First-principles data

When CaPdAl6 in P4/mmm (ε_biax = -1.6% in the (001) plane) is calculated with DFT (PBEsol) (remark: without LO-TO splitting), the top zone-centre optical mode is 402 cm⁻¹.

We ran r2SCAN meta-GGA on CaCuIn2 in Cmcm (at p = 1 GPa) (remark: without LO-TO splitting) and found that its top zone-centre optical mode is 191 cm⁻¹.

We ran r2SCAN meta-GGA on NbCrN in P4/nmm (-2% axial strain in the [001] direction) (remark: without LO-TO splitting) and found that its top zone-centre optical mode is 611 cm⁻¹.

When Pd2AuZn3 in P4/mmm (+1.5% biaxial strain in the (001) plane) is calculated with HSE06 hybrid DFT (remark: without LO-TO splitting), the top zone-centre optical mode is 191 cm⁻¹.

When ZrNb2Te6 in P-31m (lattice fixed to that of ZrTi2Te6) is calculated with r2SCAN+rVV10 (remark: without LO-TO splitting), the top zone-centre optical mode is 228 cm⁻¹.

We ran PET-OMat-S (machine-learned potential) on AlInW2O8 in P-3m1 (remark: without LO-TO splitting) and found that its top zone-centre optical mode is 986 cm⁻¹.

When Fr2HfF6 in P-3m1 is calculated with DFT (PBEsol) (remark: without LO-TO splitting), the top zone-centre optical mode is 569 cm⁻¹.

When NaRbAu2 in P4/mmm is calculated with PET-OMAD-S (machine-learned potential) (remark: without LO-TO splitting), the top zone-centre optical mode is 169 cm⁻¹.

When La2PtS in R-3m (lattice fixed to that of La2PtSe) is calculated with DFT (PBEsol) (remark: without LO-TO splitting), the top zone-centre optical mode is 191 cm⁻¹.

We ran PET-OMat-S (machine-learned potential) on CoNiCuAl2 in P3m1 (sheared by +1.5% between the [0001] and [1-100] axes) (remark: without LO-TO splitting) and found that its top zone-centre optical mode is 394 cm⁻¹.

When MgCdSe2 in R3m is calculated with r2SCAN meta-GGA (remark: without LO-TO splitting), the top zone-centre optical mode is 283 cm⁻¹.

When W3MoS2Se6 in P3m1 (ε_biax = +1.5% in the (0001) plane) is calculated with r2SCAN+D3(BJ) (remark: without LO-TO splitting), the top zone-centre optical mode is 417 cm⁻¹.

We ran DFT-LDA on ZrOHI in R-3m (remark: without LO-TO splitting) and found that its top zone-centre optical mode is 1297 cm⁻¹.

We ran HSE06 hybrid DFT on Cs2RbAsF6 in Fm-3m (remark: without LO-TO splitting) and found that its top zone-centre optical mode is 479 cm⁻¹.

We ran vdW-DF3-opt2 on TiIrRhPt in Pmmm (remark: without LO-TO splitting) and found that its top zone-centre optical mode is 221 cm⁻¹.

When RuIr2Ag in P3m1 is calculated with r2SCAN meta-GGA (remark: without LO-TO splitting), the top zone-centre optical mode is 238 cm⁻¹.